Computed values

r2SCAN with spin-orbit coupling, self-consistent predicts that tetragonal MnFe2CoPt4 intermetallic (space group P4/mmm) has a MAE per unit volume K in r2SCAN with self-consistent spin-orbit coupling of -0.79 MJ/m³ and a magnetocrystalline anisotropy energy (MAE) per magnetic atom from self-consistent r²SCAN calculations of -0.137 meV.
r2SCAN with spin-orbit coupling, self-consistent predicts that tetragonal FeNi4 intermetallic (space group I4/m) has a MAE per unit volume K in r2SCAN with self-consistent spin-orbit coupling of 0.48 MJ/m³ and a magnetocrystalline anisotropy energy (MAE) per magnetic atom from self-consistent r²SCAN calculations of 0.032 meV.
r2SCAN with spin-orbit coupling, self-consistent gives trigonal MnBi2 intermetallic (space group P-3m1) a MAE per unit volume K in r2SCAN with self-consistent spin-orbit coupling of -2.65 MJ/m³ and a magnetocrystalline anisotropy energy (MAE) per magnetic atom from self-consistent r²SCAN calculations of -1.321 meV.
r2SCAN with spin-orbit coupling, self-consistent predicts that hexagonal ThFe2 intermetallic (space group P63/mmc) has a MAE per unit volume K in r2SCAN with self-consistent spin-orbit coupling of 10.62 MJ/m³ and a magnetocrystalline anisotropy energy (MAE) per magnetic atom from self-consistent r²SCAN calculations of 1.758 meV.
r2SCAN with spin-orbit coupling, self-consistent gives tetragonal CoIr intermetallic (space group P4/mmm) a MAE per unit volume K in r2SCAN with self-consistent spin-orbit coupling of 6.90 MJ/m³ and a magnetocrystalline anisotropy energy (MAE) per magnetic atom from self-consistent r²SCAN calculations of 1.088 meV.
r2SCAN with spin-orbit coupling, self-consistent predicts that tetragonal ThFe6Ni6 intermetallic (space group P4/nmm) has a MAE per unit volume K in r2SCAN with self-consistent spin-orbit coupling of 0.51 MJ/m³ and a magnetocrystalline anisotropy energy (MAE) per magnetic atom from self-consistent r²SCAN calculations of 0.044 meV.
r2SCAN with spin-orbit coupling, self-consistent predicts that rhombohedral Ba8Mn3Os4WO24 (space group R-3m) has a MAE per unit volume K in r2SCAN with self-consistent spin-orbit coupling of -14.60 MJ/m³ and a magnetocrystalline anisotropy energy (MAE) per magnetic atom from self-consistent r²SCAN calculations of -7.253 meV.
r2SCAN with spin-orbit coupling, self-consistent predicts that tetragonal Mn6FeIr4Ga intermetallic (space group I-4m2) has a MAE per unit volume K in r2SCAN with self-consistent spin-orbit coupling of 4.75 MJ/m³ and a magnetocrystalline anisotropy energy (MAE) per magnetic atom from self-consistent r²SCAN calculations of 0.700 meV.
r2SCAN with spin-orbit coupling, self-consistent gives monoclinic CrTeI (space group P21/m) a MAE per unit volume K in r2SCAN with self-consistent spin-orbit coupling of 0.50 MJ/m³ and a magnetocrystalline anisotropy energy (MAE) per magnetic atom from self-consistent r²SCAN calculations of 0.278 meV.